Crystal; System; Method; Remark; Result
SiH2F adsorbed on the Si-terminated NiSi2(111) surface; -; rev-vdW-DF2; -; "shortest bond from adsorbate Si to surface Si 2.34 Å; F-Si bond length within the adsorbate 1.62 Å; Si-H bond length within the adsorbate 1.50 Å"
adsorbed SiH3 on Mo(110) with preadsorbed Si at 10.7 atoms/nm²; cell cross-section 1.12 nm^2; rev-vdW-DF2; -; "shortest bond from adsorbate Si to surface Si 2.36 Å; Si-H bond length within the adsorbate 1.49 Å"
SiI/MoSi2(110) (tetragonal phase, Mo/Si-terminated); -; rev-vdW-DF2; -; "shortest bond from adsorbate Si to surface Si 2.31 Å; shortest bond from adsorbate Si to surface Mo 2.91 Å; shortest bond from adsorbate I to surface Mo 2.86 Å; Si-I bond length within the adsorbate 2.76 Å"
SiH3 adsorbed on bare NiSi(010), in the setting Pnma, whose b is the shortest axis; coverage 0.89 per nm², intact; vdW-DF2; "the slab relaxes otherwise than in r2SCAN+rVV10; the thin slab distorts; the surface is metastable, as it has a lower form; at best metastable, as a reacted form is lower in r2SCAN+rVV10"; shortest bond from adsorbate Si to surface Si 2.40 Å
SiFI2 adsorbed on Si-terminated PtSi(011) (axes b < a < c); -; rev-vdW-DF2; -; "shortest bond from adsorbate Si to surface Si 2.35 Å; F-Si bond length within the adsorbate 1.61 Å; Si-I bond length within the adsorbate 2.47 Å"
SiH2Cl adsorbed on a silicon-terminated NbSi2(10-12) slab precovered with 5.2 iodine atoms per nm²; cell cross-section 1.53 nm^2; rev-vdW-DF2; -; "shortest bond from adsorbate Si to surface Si 2.36 Å; Si-H bond length within the adsorbate 1.49 Å; Si-Cl bond length within the adsorbate 2.09 Å"
SiHCl bound to the Si-terminated (210) face of HfSi (unit cell with b < c < a); -; rev-vdW-DF2; -; "shortest bond from adsorbate Si to surface Si 2.45 Å; shortest bond from adsorbate Si to surface Hf 2.61 Å; shortest bond from adsorbate Cl to surface Hf 2.57 Å; Si-H bond length within the adsorbate 1.50 Å; Si-Cl bond length within the adsorbate 2.33 Å"
SiI2OCH(CH3)2 on the Si-terminated C49-TiSi2(021) surface (a < c < b); -; rev-vdW-DF2; -; "shortest bond from adsorbate Si to surface Si 2.34 Å; C-C bond length within the adsorbate 1.52 Å; C-O bond length within the adsorbate 1.47 Å; O-Si bond length within the adsorbate 1.64 Å; longest Si-I bond length within the adsorbate 2.51 Å"
Si2 adsorbed on the Si-terminated Mo3Si(110) surface; -; rev-vdW-DF2; -; "shortest bond from adsorbate Si to surface Si 2.46 Å; shortest bond from adsorbate Si to surface Mo 2.51 Å; Si-Si bond length within the adsorbate 2.52 Å"
SiF adsorbed on Si-terminated CoSi2(111); -; rev-vdW-DF2; -; "shortest bond from adsorbate Si to surface Si 2.46 Å; shortest bond from adsorbate Si to surface Co 2.48 Å; F-Si bond length within the adsorbate 1.62 Å"
SiH2 on H-terminated Si(111), all top-layer Si dangling bonds capped by H; coverage 0.87 per nm², reacted: SiH3 (with H from the surface, on Si); r2SCAN+rVV10; -; "shortest bond from adsorbate Si to surface Si 2.34 Å; shortest bond from adsorbate Si to surface H 1.49 Å"
SiH2Br adsorbed on Si-terminated ZrSi2(021) (axes c < a < b); -; rev-vdW-DF2; -; "shortest bond from adsorbate Si to surface Si 2.32 Å; shortest bond from adsorbate Si to surface Zr 2.99 Å; shortest bond from adsorbate H to surface Zr 2.15 Å; longest Si-H bond length within the adsorbate 1.56 Å; Si-Br bond length within the adsorbate 2.24 Å"
SiH3F adsorbed on the Si-terminated TaSi2(10-12) surface; -; rev-vdW-DF2; some starts fell apart, so it may be short-lived; "shortest bond from adsorbate Si to surface Si 2.63 Å; shortest bond from adsorbate Si to surface Ta 2.70 Å; shortest bond from adsorbate H to surface Ta 1.89 Å; F-Si bond length within the adsorbate 1.63 Å; longest Si-H bond length within the adsorbate 1.70 Å"
silicon adatom on silicon-precovered ruthenium (0001) (15.7 × 10¹⁴ preadsorbed atoms/cm²); cell cross-section 1.02 nm^2; rev-vdW-DF2; the layer is metastable; shortest bond from adsorbate Si to surface Si 2.43 Å
SiH2SiH2 adsorbed on Si-terminated TiSi(210) (axes b < c < a); -; rev-vdW-DF2; -; "shortest bond from adsorbate Si to surface Si 2.34 Å; shortest bond from adsorbate Si to surface Ti 2.63 Å; shortest bond from adsorbate H to surface Ti 2.00 Å; longest Si-H bond length within the adsorbate 1.58 Å; Si-Si bond length within the adsorbate 2.46 Å"
SiF3 adspecies on the Si termination of tetragonal WSi2(112); -; rev-vdW-DF2; -; "shortest bond from adsorbate Si to surface Si 2.33 Å; F-Si bond length within the adsorbate 1.60 Å"